Simulation summary

silicon-rich hydrogenated amorphous silicon nitride (SiN:H) with 13% H (modelled as Si52N56H16), one H2 molecule, at one cell's lowest site, centred 2.48 Å from the nearest atom of the undisturbed glass, closest contact H to H 2.20 Å by r2SCAN+rVV10 (remark: not checked against measurements; the glass is a bond-switching model) => dissolution energy (referenced to the free gas, negative if favorable) -0.14 eV, zero-point correction to the dissolution energy 0.06 eV
niobium disilicide (NbSi₂) (space group P6₂22), P interstitial (Pᵢ), ground-state configuration, P adjacent to 4 Si and 4 Nb, P2 gas as the P reservoir by r2SCAN (remark: not checked against measurements) => solution energy E_sol excluding zero-point energy 2.03 eV, E_sol (with ZPE) 2.08 eV
palladium (Pd) (space group Fm3̄m), I interstitial (Iᵢ), preferred site, I adjacent to 10 Pd, host Pd shifted off lattice positions, I from HI with H₂ evolution by r2SCAN (remark: not checked against measurements; run without spin, though r2SCAN would give the crystal moments; the small cell strains the interstitial, raising its energy) => solution energy E_sol excluding zero-point energy 4.24 eV, E_sol (with ZPE) 4.27 eV
molybdenum disilicide (MoSi₂) (space group I4/mmm), S at a vacancy trap on the Mo sublattice, Mo vacancy creation plus S insertion beside 5 Si, chemical potentials set by S₂ gas and pure molybdenum by r2SCAN+rVV10 on rescaled r2SCAN geometries (remark: not checked against measurements; vacancy energies converge slowly with the cell's size in this crystal) => solution energy E_sol excluding zero-point energy 4.97 eV, E_sol incl. r2SCAN ZPE 5.00 eV
TiC (space group Fm-3m), O trapped at a vacancy of C, O next to 6 Ti, including the vacancy's formation, O taken from H2O with release of H2, removed C referred to the pure element by RPBE on rescaled r2SCAN geometries (remark: not checked against measurements) => solution energy E_sol excluding zero-point energy -1.43 eV, E_sol incl. r2SCAN ZPE -1.65 eV
Nb₄N₃ (space group I4/mmm), B at a vacancy trap on the Nb sublattice, Nb vacancy plus B, lowest of the inequivalent sites, 5 Nb in the first shell, vacancy formation energy included, B reference B₂H₆ minus released H₂, removed Nb relative to pure Nb by r2SCAN (remark: not checked against measurements; a site further from the vacancy may bind it more) => solution energy E_sol excluding zero-point energy 0.95 eV, E_sol (with ZPE) 0.62 eV
ruthenium aluminide (RuAl) (space group Pm3̄m), substitutional Hf impurity at the Ru site (Hf_Ru) by r2SCAN (remark: not checked against measurements) => Hf impurity formation energy, referenced to bulk Hf and bulk Ru 0.24 eV
hafnium diboride (HfB₂) (space group P6/mmm), substitutional Nb impurity at the Hf site (Nb_Hf), element-rich limits at μi = μi(pure element) or where a vacancy formation energy reaches zero, other compounds neglected by PBEsol on r2SCAN geometries (remark: not checked against measurements; may not be converged with the cell's size) => Nb impurity formation energy in the Hf-rich limit, referenced to bulk Nb 0.83 eV, Nb impurity formation energy in the B-rich limit, referenced to bulk Nb -2.40 eV